DFT results

Within HISS, the oxygen vacancy complexed with hydrogen in the vicinity of the interface of amorphous Al2O3 with bixbyite-type In2O3(001) (4.7 Å into the bixbyite In2O3 from interface 1) (remark: one site in one model; the passivant doesn't stay bonded at the defect; its depth differs with its charge; not checked against measurements) is found to have a ΔE_rxn of passivation at E_F = (E_c + E_v)/2 of bixbyite In2O3 (reference: H2 molecules, negative = exothermic) of -1.13 eV.